Calculated properties

crystal & system & functional & remark & largest gap diameter with the least tightly bound molecule missing [angstrom] & fractional coverage based on van der Waals radii & diameter of the largest opening between the molecules [angstrom] & average layer height above the surface, taken at the molecules' uppermost atoms [angstrom] \\
\hline
clean ruthenium (0001) surface & full inhibitor layer of 1-hexene (bound by BuCHCH2 → C6H11* + ½ H2), 1.57 nm² cell, 4.4 molecules per nm² & r2SCAN+rVV10 & the full layer's count is a toss-up & 2.8 & 0.95 & 1.5 & 7.5 \\